Simulation summary

With PET-OMAD-S+D3(BJ) (machine-learned potential), we obtain for Y2ScGaN4 in P2/m an enthalpy of formation of -1.5 eV per atom.

Calculations on Cu2MgSiO4 in P-3m1 with SevenNet-l3i5 (machine-learned potential) yield an enthalpy of formation of -1.4 eV per atom.